1. AuBa2InO4 [P4/mmm, #123], Co-for-Au substitution, substitution level 1/4: HSE calculated energy gap between occupied and unoccupied states 2.239 eV, total magnetic moment per cell 2 μ_B, maximum local spin moment 1.924 μ_B
2. HfZr4C5 [C2/m], neutral C vacancy (site 1 of 3), 30-atom cell, from the pure elements: HSE (remark: doubtful: it includes the strain energy of another functional's geometry) E_f 0.68 eV
3. Co4CuTi5 [P4/mmm, #123], (110)-oriented surface, 8.3-Å-thick slab: DFT-LDA work function φ 3.88 eV
4. MgScY2 [P4/mmm, #123]: PET-MAD-S 1.6 (machine-learned potential) (remark: without LO-TO splitting) highest phonon wavenumber at q = 0 (without LO–TO splitting) 214 1/cm
5. NdNi2Ge2 [I4/mmm]: GGA-PBEsol formation energy per atom -0.68 eV/atom
6. AlPdZr2 [P4/mmm, #123]: MACE-MPA-0 (machine-learned potential) lowest ω_opt(Γ) (< 0 if imaginary) 88.55 1/cm
7. C4MoSi2Ta [P3m1, #156], Ga-for-Mo substitution, substitution level 1/4: r²SCAN substitutional energy 0.39 eV
8. Ag2Au3In [P2/m, #10], (001)-oriented surface, 19.2-Å-thick slab: optB88-vdW work function φ 4.74 eV
9. UB12 [Fm-3m], (001) surface, 11.1 Å film: GGA-PBEsol work function φ 5.10 eV [experiment: UB12 (Fm-3m): work function = 2.96 eV (298 K)]
10. HfO2 (hafnium oxide) [C2/m, #12], (100)-oriented surface, 5.2-Å-thick slab: DFT-LDA E_vac − E_CBM 3.17 eV [experiment: HfO2 (phase not stated): electron affinity = 2.7 eV]
11. La6PtZn5 [C2/m, #12], neutral interstitial Zn, relative to the pure elements, supercell of 36 atoms: r²SCAN E_f 0.49 eV
12. Fr4O5Te [I4, #79], vanadium-for-Te substitution, substitution level 1/4: HSE (remark: doubtful: the cell's symmetry or starting geometry may have kept it from a lower structure) calculated widest DOS gap near the Fermi level E_F 1.350 eV, calculated energy gap between occupied and unoccupied states 1.350 eV, maximum local spin moment 0.276 μ_B
13. La5O12Sn2 [C2/m, #12], neutral vacancy on the O sublattice (site 1 of 4), relative to the pure elements, supercell of 38 atoms: r²SCAN (remark: doubtful: it includes the strain energy of another functional's geometry) E_f 0.45 eV
14. MgO10P2V2 [C2/m, #12], neutral vacancy on the O sublattice (site 1 of 4), simulation box of 30 atoms: vdW-DF-cx total magnetic moment per cell 6 μ_B, maximum local spin moment 2.304 μ_B
15. SeTe3W2 [P-3m1, #164]: r²SCAN+rVV10 a-axis length 3.476 Å, length of lattice vector c 27.92 Å
16. Ta3Au [P4/mmm], neutral Ta-on-Au antisite, 32-atom cell: LAK average DOS within approximately ±0.4 eV of the Fermi level 0.796 states/eV per atom
17. Pb7S8Sn [P4/mmm, #123], neutral vacancy on the Pb sublattice (site 1 of 4), relative to the pure elements, supercell of 32 atoms: r²SCAN (remark: doubtful: a reported test of magnetic order or of stability may not show what is said of it) E_f 2.42 eV
18. CaO4Ti2 [Cmcm, #63], Mo-for-Ti substitution, substitution level 1/12: HSE (remark: doubtful: the cell isn't fully relaxed) average DOS within approximately ±0.4 eV of the Fermi level 0.027 states/eV per atom, total magnetic moment per cell 0.000 μ_B, maximum local spin moment 1.320 μ_B
19. TiZn3, (0001)-oriented film, thickness t ≈ 8 Å: r²SCAN average DOS within approximately ±0.2 eV of the Fermi level 0.787 states/eV per atom
20. ZnO (zinc oxide) [Pbca, #61], (100)-oriented surface, 8.2-Å-thick slab: HSEsol calculated smallest direct gap 2.838 eV [experiment: bulk ZnO (wurtzite, P63mc): band gap = 3.2 eV]
21. Y2FeCo3 [P63/mmc], (10-10) surface, 8.8 Å film: r²SCAN (remark: doubtful: it includes the strain energy of another functional's geometry) surface energy γ 1.27 J/m²
22. CoNi3GeSi3 [R3]: r²SCAN a-axis length 6.334 Å, length of lattice vector c 7.793 Å
23. CsTl3Cd2Ti2O8 [P-4]: MACE-MPA-0 (machine-learned potential) highest Gamma-point phonon wavenumber of the calculated cell 704.3 1/cm
24. As2CuYb [P4/nmm, #129]: HSE average DOS within approximately ±0.2 eV of the Fermi level 0.456 states/eV per atom
25. Ti2NbPd8 [P-1], Cu substituting for Pd (site 1 of 4), 1 in 24: BEEF-vdW (remark: doubtful: it includes the strain energy of another functional's geometry) substitutional energy 0.62 eV
26. Ge3Sn [I-42d, #122], Sb-for-Sn substitution, substitution level 1/8: r²SCAN substitutional energy 0.64 eV
27. O3Sn2Zn [Pmmn, #59], ultrathin sheet, 1-layer: rVV10 valence band maximum below the vacuum level 5.37 eV
28. Ag4BaMg2Zn [R-3m, #166], (11-20)-oriented surface, 4.6-Å-thick slab: r²SCAN (remark: doubtful) average DOS within approximately ±0.2 eV of the Fermi level 0.317 states/eV per atom
29. AuI7Pb2 [P-1, #2]: r²SCAN+SOC reciprocal of the direction-averaged inverse hole effective mass 1.468 m_0
30. NbMo2Se4Te2, Bi substituting for Mo (next to 6 Se) in a sheet, 1 in 6: N12 average DOS within approximately ±0.4 eV of the Fermi level 0.541 states/eV per atom
31. AlN5Sc2Y2 [C2/m, #12], (100)-oriented surface, 14.1-Å-thick slab: HSE E_vac − E_CBM 2.61 eV
32. GaInSb2 [Pmn21, #31]: HSE calculated widest DOS gap near the Fermi level E_F 0.403 eV, calculated energy gap between occupied and unoccupied states 0.403 eV [experiment: Ga0.5In0.5Sb (alloy, F-43m): band gap = 0.43 eV]